First-principles data

transition-state theory on r2SCAN+rVV10 run on model SiOCH surface (methylated a-SiO2, 2.8 Si-CH3 and 1.4 OH per nm²) bearing O-MoOCl3* formed from O-H* and MoOCl4 with release of HCl, reaction MoOCl3* + H2 → MoHCl3(OH)*, cell footprint 1.45 nm², gas pressure set to 10 Pa (remark: not checked against measurements; one patch of a glass that a learned potential made; the reference surface relaxed to a lower form; the slab may have a lower form; with estimated vibrations) finished: log10 of the forward prefactor in s⁻¹ at 250 °C, with the adsorbed state as the initial state = 9.9, lg(k/s⁻¹) for the reaction starting from the adsorbed state, 250 °C = -9.4
r2SCAN-D4//ωB97X-D3(BJ) run on the gas-phase dissociative electron attachment e⁻ + AlMe2Cl → AlMeCl + CH3⁻ (remark: not checked against measurements) finished: 0 K thermochemical threshold energy = 3.39 eV
RPBE on rescaled r2SCAN geometries run on Ta2N in P-31m, interstitial O, another low site, O next to 4 Ta and 3 N, 1.64 Å from the nearest ideal Ta site (remark: not checked against measurements) finished: ZPE-uncorrected site energy measured from the r2SCAN-preferred oxygen site (coordination of 6 Ta and 2 N) = 0.00 eV
rev-vdW-DF2 run on Co(CH3CH(CH3)NCHCHNC(CH3)CH3)* → Co* + CH3CH(CH3)NCHCHNC(CH3)CH3* on CoAl(110) (mixed Al/Co termination) (remark: the saddle has no imaginary mode on a rigid slab; the program warned about an electronic state) finished: Co–N distance in the transition state, breaking bond = 2.67 Å, Q_ads^TS (Bader, net) = -1.71 e, ZPE correction to the forward barrier = -0.05 eV
HSE06 on r2SCAN+rVV10 geometries run on a 4-layer stack of MoSe2 in AbA BcB AbA BcB stacking, sites lettered from the bottom, anions in capitals, in an applied vertical field D/ε0, positive upward, atoms held fixed (remark: not checked against measurements) finished: calculated band gap under an applied electric field of -2 V/nm = 1.233 eV, calculated band gap under an applied electric field of 0 V/nm = 1.552 eV, calculated band gap under an applied electric field of 2 V/nm = 1.193 eV
HSE06 run on tausonite (TiSrO3), Hf_Sr, using elemental reference phases for the atomic chemical potentials (remark: a hybrid suits this metal reservoir poorly; not checked against measurements) finished: midgap formation energy = -1.97 eV, preferred defect charge q with the electron chemical potential at mid-gap = 2 e, formation energy E_f of the defect with charge +2 for a Fermi level at the top of the valence band = -5.30 eV
ωB97X-D3(BJ) run on gaseous InCl3(NH3)⁺, doublet, cation of: amminetrichloroindium finished: Hirshfeld charge on In = 0.70 e, lowest Cl Hirshfeld atomic charge = -0.14 e, most positive stockholder (Hirshfeld) charge of any Cl atom = 0.02 e, Hirshfeld charge on the NH3 ligand = 0.40 e, spin population (Hirshfeld) of the indium atom = 0.01, lowest Hirshfeld spin population among the chlorine atoms = 0.00
ωB97M-V/SMD//B3LYP-D4 run on the aqueous cleavage of the Si-H bond of SiH3-H by HF, 3 further explicit waters, etchant at 1 mol/L, associative path (remark: this method missed its lab check) finished: Eel(reactant complex) − Eel(separated reactants) = -9.6 kJ/mol, electronic energy of the first saddle point (Si–F bond making with 2 H transfers) relative to the separated-reactant asymptote = 37.4 kJ/mol, electronic energy change on forming the intermediate adduct from the isolated reactants = 36.1 kJ/mol, electronic energy of the second transition state (Si–H bond breaking with hydrogen transfer) with respect to the isolated reactants = 46.7 kJ/mol, relative electronic energy of the product complex (separated reactants set to zero) = -69.9 kJ/mol
r²SCAN run on Be in P6_3/mmc, (0001) I2 intrinsic stacking fault (remark: not checked against measurements) finished: fault energy per unit area = 531 mJ/m², unrelaxed fault energy = 557 mJ/m²
r2SCAN ΔSCF run on non-crystalline In–Ga–Zn oxide with [In]:[Ga]:[Zn] = 5:1:3, O atom (of a hydroxyl; neighbours Ga at 1.92 Å (which has 4 O), Zn at 2.04 Å (4 O), In at 2.47 Å (6 O); H at 1.002 Å; 1.0 Å from the defect) at interstitial H (charge +1; as a hydroxyl; nearest metals Zn at 2.2 Å, Ga at 2.4 Å, In at 2.5 Å, In at 2.8 Å and In at 2.9 Å) (remark: a learned potential made the glass; without the cell's charged background, about 0.2 eV higher per unit of positive charge) finished: ΔBE(O 1s) relative to the O mean in the defect-free film = 1.44 eV
PBEsol run on zinc-blende BP, As_P, zero net charge finished: As–B distance to the 4 nearest B neighbors = 2.03 Å, radial force constant kr between As and each of its 4 nearest B neighbours = 9.9 eV/Å²
r2SCAN ΔSCF on r2SCAN+rVV10 geometries run on H/Ru(0001) (1 ML, fcc hollow), Si atom (in I3Si; bonded to 3 I, and to Ru of the surface) of reacted SiI4 (split into I3Si (on Ru) and I (on Ru)), 0.99 nm⁻² coverage (remark: its lab check passed, but had no case like this; other products may be lower) finished: Si 2p3/2 binding energy (referenced to the Fermi level, calibrated to one measured line) = 100.85 eV
HSE06 on r2SCAN+rVV10 geometries run on ZrO2:Gd (Pca2₁, 6.25% cation-site substitution, 1.56% of O sites vacant for charge balance), zero pressure, single Zr30Gd2O63 SQS realization, uniform (no nucleation or domain walls) switching through the tetragonal phase (remark: 4f levels left out) finished: calculated bandgap (at the transition state) = 5.28 eV
HSE06 on r2SCAN geometries run on Ga-Zn-O in the amorphous phase (Ga:Zn at. ratio 1:1), Zn atom (neighbours O at 1.93, 1.98 and 2.10 Å; nearest metal Ga at 2.84 Å; 1.86 Å from the defect) at an O vacancy (charge +1; the missing O was bonded to 2 Ga and 2 Zn; nearest metals Zn at 1.9 Å, Ga at 2.0 Å, Ga at 2.5 Å, Zn at 2.6 Å and Zn at 3.1 Å) (remark: a learned potential made the glass; this form is never the stable one in HSE06) finished: s-like net spin within the atom's PAW radius = 0.056 electrons, p spin population ρp inside the atom's PAW sphere = 0.052 electrons, d spin density integrated over the atom's PAW sphere = 0.007 electrons
ωB97M-V//ωB97X-D3(BJ) run on gaseous MoFCl5, name: pentachlorofluoromolybdenum finished: Cl 3p contribution to the hole orbital after ionisation without geometry relaxation = 100 %, root-mean-square orbital radius r_rms of the electron removed by vertical ionization = 2.2 Å
r2SCAN+rVV10//rev-vdW-DF2 run on Ni4N in Pm-3m (remark: not checked against measurements) finished: enthalpy of formation at 298 K from solid Ni and N2 gas at 1 bar (harmonic approximation) = 0.055 eV per atom